[DFT-HSE06] Co10Ge3O16 (No. 166): formation enthalpy = -1.59 eV per atom